Computed values

Formula	System	Functional	Remark	Shortest Mn-Ru distance from the solute [Å]	Shortest Mn-Al distance from the solute [Å]	Bader charge of the Mn solute [e]	Hirshfeld magnetic moment of the Mn solute [μB]	Voronoi volume of the Mn solute [Å³]
Mn substituting for Al at the metastable form of the coincidence interface of RuAl(110) with O-terminated α-quartz SiO2(0001)	lowest-energy site, one solute atom per 1.26 nm², 10:6 surface unit cell match, twist angle 0°, SiO2 strain 1.1% and -1%	r2SCAN	an idealized interface, with no sites tried inside the SiO2; the partner has distorted; the clean interface may be only metastable; the host has moments that may be an artifact; the interface was relaxed in a higher electronic state	2.53	2.91	0.75	3.42	14.7